Calculated properties

1. Ti5S8 [C2/m]: r²SCAN calculated band gap 0.00 eV